First-principles data

Cd2CP2O6Cl2·5H2O (space group P-1)
functional: r²SCAN+rVV10
elastic constant (C11): 70.3 GPa
elastic constant (C12): 16.5 GPa
elastic constant (C13): 18.1 GPa
elastic constant (C22): 62.4 GPa
elastic constant (C23): 11.7 GPa
elastic constant (C33): 53.2 GPa

HgZnS2 (space group Pmn21)
functional: GW (G₀W₀@r²SCAN)
calculated least direct gap: 1.53 eV
quasiparticle weight at valence top: 0.75
quasiparticle weight at conduction bottom: 0.79
calculated band gap with spin-orbit coupling: 1.52 eV
calculated least direct gap with spin-orbit coupling: 1.52 eV

triclinic Ag2Au5Zn4 (space group P-1)
functional: r2SCAN
nearest neighbours (Au–Zn): 2.61 Å
nearest neighbours (Zn–Zn): 2.62 Å
nearest neighbours (Ag–Zn): 2.69 Å

orthorhombic CoIr (space group Pmmn)
functional: r2SCAN
formation energy: 0.03 eV per atom

tetragonal Ta2FePt9 (space group P4/mmm)
functional: r2SCAN
magnetic moment: 0.00 μB per atom

Cu2Cr3SnS8 (space group R-3m)
functional: r2SCAN
remark: metallic, and in good metals electrons carry most of the heat
bulk over shear modulus: 2.31
longitudinal sound speed: 5.76 km/s
transverse sound speed: 3.02 km/s
mean sound speed: 3.38 km/s
Debye temperature: 383 K
minimum lattice thermal conductivity: 0.96 W/(m K)

Ba2AgGeSi2 (space group Fmmm)
functional: r2SCAN
permittivity at 633 nm (ε1): 8.9
permittivity at 633 nm (ε2): 14

orthorhombic Ca4PtGa3 (space group Pmm2)
functional: r2SCAN
reflectance (450 nm): 48 %
reflectance (550 nm): 48 %
reflectance (633 nm): 58 %
reflectance (650 nm): 58 %

tetragonal TiNbRh2 (space group P4/mmm)
functional: r2SCAN
mean Bader charge (Ti): 1.48 e
mean Bader charge (Nb): 1.01 e
mean Bader charge (Rh): -1.25 e

Ba2N2Te (space group C2/m)
functional: r²SCAN+rVV10 shifted to the HSE06 gap
calculated onset above band gap: 0.23 eV
onset of direct absorption at 10 per μm: 1.51 eV
direct absorption at 589 nm: 34 per μm
efficiency of an ideal solar cell 0.5 μm thick by direct absorption: 26.0 %

hexagonal Mg14CuSb (space group P-6m2)
functional: r2SCAN
nearest neighbours (Mg–Cu): 3.01 Å
nearest neighbours (Mg–Mg): 3.04 Å
nearest neighbours (Mg–Sb): 3.13 Å

tetragonal MnPt6Ag (space group P4/mmm)
functional: r2SCAN
field gradient Vzz (Mn): -0.65 ×10²¹ V/m²
field gradient's asymmetry (Mn): 0.00
quadrupole coupling size (Mn): 5.18 MHz
highest NQR line (Mn): 1.55 MHz
field gradient Vzz (Ag): 1.11 ×10²¹ V/m²
field gradient's asymmetry (Ag): 0.00

tetragonal La2Cu4InGe3 (space group P-4m2)
functional: r2SCAN
electrons per atom (filled shells, La 5d): 2.3
band centre from the Fermi level (filled shells, La 5d): -2.46 eV
electrons per atom (filled shells, La 4f): 0.2
band centre from the Fermi level (filled shells, La 4f): -1.82 eV
electrons per atom (filled shells, Cu 3d): 9.7
band centre from the Fermi level (filled shells, Cu 3d): -3.31 eV

orthorhombic GdCdTiSbO7 (space group Imma)
functional: r2SCAN
field gradient Vzz (Ti): -2.67 ×10²¹ V/m²
field gradient's asymmetry (Ti): 0.92
quadrupole coupling size (Ti): 15.9 MHz
highest NQR line (Ti): 3.10 MHz
field gradient Vzz (Sb): 7.50 ×10²¹ V/m²
field gradient's asymmetry (Sb): 0.56

alpha-YbPdSn
functional: r2SCAN
resistivity times mean free path along worst axis: 17.7 ×10⁻¹⁶ Ω m²

tetragonal MgFe2P2 (space group I4/mmm)
functional: r2SCAN
states at the Fermi level: 0.23 per eV per atom

monoclinic In2Ga3Bi (space group C2/m)
functional: r2SCAN
permittivity at 633 nm (ε1): -21
permittivity at 633 nm (ε2): 33

tetragonal ErOs2Si2 (space group I4/mmm)
functional: r2SCAN
bulk modulus: 184 GPa

tetragonal ordered Mg0.5Hg0.5Se (space group P-4m2)
functional: r²SCAN+rVV10 shifted to the HSE06 gap
calculated onset above band gap: 0.04 eV
onset of direct absorption at 10 per μm: 2.82 eV
direct absorption at 589 nm: 5.6 per μm
efficiency of an ideal solar cell 0.5 μm thick by direct absorption: 30.0 %

tetragonal YFeRuSi2 (space group I-4m2)
functional: r2SCAN
mean Bader basin volume (Y): 14.6 Å³
mean Bader basin volume (Fe): 12.9 Å³
mean Bader basin volume (Ru): 19.7 Å³
mean Bader basin volume (Si): 16.3 Å³

triclinic GaPTeSe3 (space group P1)
functional: r²SCAN+rVV10
elastic constant (C44): 26.1 GPa
elastic constant (C55): 28.2 GPa
elastic constant (C66): 15.0 GPa
elastic constant (C14): 0.7 GPa
elastic constant (C15): -1.8 GPa
elastic constant (C16): 0.1 GPa

triclinic C6H13N15O5 (space group P-1)
functional: r²SCAN+rVV10
electron density of states mass: 13 m_e
effective density of conduction states at 300 K: 1.2e+21 per cm³
distance to the next conduction band: 0.01 eV
hole mass: 21 m_e
hole density of states mass: 11 m_e
effective density of valence states at 300 K: 9.3e+20 per cm³

orthorhombic Ta3VRu2 (space group Cmmm)
functional: r2SCAN
absorption of a small sphere in water (400 to 700 nm): 9.9 μm²/μm³
absorption of a small sphere in water (700 to 1350 nm): 3.0 μm²/μm³

monoclinic Ca2RhSnGe (space group C2/m)
functional: r2SCAN
electrons per atom (filled shells, Rh 4d): 8.6
band centre from the Fermi level (filled shells, Rh 4d): -2.25 eV
electrons per atom (filled shells, Sn 5s): 1.5
band centre from the Fermi level (filled shells, Sn 5s): -7.54 eV
electrons per atom (filled shells, Sn 5p): 3.0
band centre from the Fermi level (filled shells, Sn 5p): -2.72 eV

BaAs2S4 (space group P1)
functional: r²SCAN+rVV10
distance to the next valence band: 0.37 eV

trigonal Ce2AgO2S2 (space group P-3m1)
functional: r2SCAN
states at the Fermi level: 0.68 per eV per atom

triclinic C19H18OS (space group P-1)
functional: r²SCAN+rVV10
electrons per atom (filled shells, C 2p): 2.8
band centre from the valence band top (filled shells, C 2p): -5.47 eV
electrons per atom (filled shells, H 1s): 0.7
band centre from the valence band top (filled shells, H 1s): -6.15 eV
electrons per atom (filled shells, O 2p): 4.0
band centre from the valence band top (filled shells, O 2p): -6.16 eV

hexagonal CaAs2O6 (space group P63/mcm)
functional: r2SCAN
electron mass (in the ab plane): 0.48 m_e
electron mass (along c): 0.64 m_e

monoclinic Ba6Sb2NSe (space group P21/c)
functional: r²SCAN+rVV10
field gradient Vzz (Sb): -3.55 ×10²¹ V/m²
field gradient's asymmetry (Sb): 0.51
quadrupole coupling size (Sb): 46.6 MHz
highest NQR line (Sb): 13.4 MHz
field gradient Vzz (N): -1.28 ×10²¹ V/m²
field gradient's asymmetry (N): 0.59

tetragonal FeCoGa2 (space group P4/mmm)
functional: r2SCAN
interband ε2 (0.5 eV): 8.4
interband ε2 (0.75 eV): 17
interband ε2 (1 eV): 24
interband ε2 (1.25 eV): 29
interband ε2 (1.5 eV): 31
interband ε2 (2 eV): 22

orthorhombic K2Mn3(SO4)3(OH)2·2H2O (space group Cmc21)
functional: r²SCAN+U shifted to the HSE06 gap
refractive index at long wavelengths: 1.59
electronic permittivity: 2.54
refractive index at 589 nm: 1.61
birefringence at long wavelengths: 0.009
birefringence at 589 nm: 0.009
Abbe number: 70

rhombohedral Ag5Zn (space group R-3c)
functional: r2SCAN
resistivity times mean free path along worst axis: 10.3 ×10⁻¹⁶ Ω m²